First-principles data

Fr4TlF5 (space group I4) by r²SCAN => electron mass (in the ab plane) 1.5 m_e, electron mass (along c) 1.4 m_e
C16H12B2Mn2O6 (space group P21/c) by r²SCAN+rVV10 => electron mass (along b) 11 m_e, electron mass (normal to the ab plane) 12 m_e, electron mass (along a) 25 m_e
K2PdAt4 (space group P4/mmm) by r²SCAN+rVV10 => electron mass (in the ab plane) 0.32 m_e, electron mass (along c) 3.4 m_e
RbTl2NpF8 (space group I-4m2) by r²SCAN => electron mass (in the ab plane) 11 m_e
Ag2MnGeS4 (space group I-42m) by r²SCAN => electron mass (in the ab plane) 0.32 m_e, electron mass (along c) 0.39 m_e
BaNpO2(PO4)·H2O (space group P21/c) by r²SCAN => electron mass (along b) 19 m_e, electron mass (along c) 24 m_e
Na2CeBiSe4 (space group P2/m) by r²SCAN+rVV10 => electron mass (along b) 0.20 m_e, electron mass (along a) 0.46 m_e, electron mass (normal to the ab plane) 1.1 m_e
NaTlBeF4 (space group P21/m) by r²SCAN+rVV10 => electron mass (along b) 0.57 m_e, electron mass (along a) 0.96 m_e, electron mass (normal to the ab plane) 31 m_e
CdZnTeSe (space group Cc) by r²SCAN+rVV10 => electron mass (at 16° from the normal to the bc plane) 0.11 m_e, electron mass (along b) 0.11 m_e, electron mass (at 16° from c) 0.11 m_e
C10H24BrN2NaO5 (space group C2) by r²SCAN+rVV10 => electron mass (along a) 3.2 m_e, electron mass (along b) 6.3 m_e, electron mass (normal to the ab plane) 17 m_e
Cu2MgSiSe4 (space group I-42m) by r²SCAN => electron mass (in the ab plane) 0.18 m_e, electron mass (along c) 0.18 m_e
Cs2PuO4 (space group I4/mmm) by r²SCAN => electron mass (in the ab plane) 3.1 m_e
CsRb2Au3P2 (space group R-3m) by r²SCAN+rVV10 => electron mass (in the ab plane) 0.32 m_e, electron mass (along c) 0.41 m_e
La3UO6Cl3 (space group P63/m) by r²SCAN => electron mass (in the ab plane) 9.1 m_e, electron mass (along c) 6.8 m_e
RbNaPoCl6 (space group P312) by r²SCAN+rVV10 => electron mass (in the ab plane) 2.2 m_e, electron mass (along c) 1.3 m_e
Cs2RbGaBr4 (space group Imma) by r²SCAN+rVV10 => electron mass (along b) 0.38 m_e, electron mass (along a) 0.67 m_e, electron mass (along c) 16 m_e
Cu2PdF6 (space group C2/c) by r²SCAN => electron mass (along b) 4.0 m_e, electron mass (at 7° from the normal to the bc plane) 4.3 m_e, electron mass (at 7° from c) 16 m_e
TlCdVCl6 (space group C2/c) by r²SCAN+U+rVV10 => electron mass (at 23° from the normal to the bc plane) 4.6 m_e, electron mass (at 3° from [10−1]) 11 m_e
C15H14FNO2 (space group C2) by r²SCAN+rVV10 => electron mass (at 6° from the normal to the ab plane) 3.2 m_e, electron mass (along b) 3.7 m_e, electron mass (at 6° from a) 8.9 m_e
NaAs (space group P21/c) by r²SCAN => electron mass (at 3° from the normal to the bc plane) 0.28 m_e, electron mass (along b) 0.40 m_e, electron mass (at 3° from c) 0.50 m_e
Na3La2SmS6 (space group C2/m) by r²SCAN+rVV10 => electron mass (along b) 0.60 m_e, electron mass (at 5° from the normal to the bc plane) 0.61 m_e, electron mass (at 5° from c) 0.65 m_e
Na2CaThF8 (space group I-4m2) by r²SCAN => electron mass (in the ab plane) 9.8 m_e, electron mass (along c) 34 m_e
C10H16N2O3S4 (space group C2/c) by r²SCAN+rVV10 => electron mass (along b) 5.0 m_e, electron mass (along c) 9.0 m_e
C8H6N4O2 (space group P21/c) by r²SCAN+rVV10 => electron mass (at 2° from a) 3.8 m_e, electron mass (along b) 10 m_e, electron mass (at 2° from the normal to the ab plane) 17 m_e
Tl2GeBrCl3 (space group I4mm) by r²SCAN+rVV10 => electron mass (in the ab plane) 0.21 m_e, electron mass (along c) 17 m_e
AgMoF6 (space group P-1) by r²SCAN+U => electron mass (at 5° from b) 5.4 m_e, electron mass (at 24° from [1−11]) 12 m_e, electron mass (at 10° from the normal to the bc plane) 26 m_e
MgZnSnF6 (space group P312) by r²SCAN => electron mass (in the ab plane) 0.66 m_e, electron mass (along c) 0.59 m_e
K3LaSb2O6 (space group P-3m1) by r²SCAN => electron mass (in the ab plane) 0.82 m_e, electron mass (along c) 1.9 m_e
Ag2PbPuCl8 (space group P-1) by r²SCAN+rVV10 => electron mass (at 10° from [110]) 17 m_e, electron mass (at 13° from c) 48 m_e
RbCuPdSe5 (space group P21/m) by r²SCAN => electron mass (at 4° from a) 0.89 m_e, electron mass (along b) 1.4 m_e, electron mass (at 4° from the normal to the ab plane) 5.4 m_e
CaGeSe2 (space group P21/m) by r²SCAN+rVV10 => electron mass (along b) 0.24 m_e, electron mass (along a) 0.25 m_e, electron mass (normal to the ab plane) 4.3 m_e
C6H13Cl2NO5 (space group P21) by r²SCAN+rVV10 => electron mass (along b) 4.6 m_e, electron mass (at 14° from a) 24 m_e, electron mass (at 14° from the normal to the ab plane) 43 m_e